Calculated properties

When Ge1 Si3 Ta1 Ti1 (space group C2, monoclinic) is calculated with r²SCAN, the volume is 14.6 Å³/atom.

When Mn1 P4 Rh1 (space group P2/m, monoclinic) is calculated with MACE-MPA-0 (machine-learned potential), the volume is 14.0 Å³/atom.